DD-RSH-CAM run on MgO [Fm-3m], interstitial Cl finished: shortest Cl–Mg bond length, q = -1 = 2.18 Å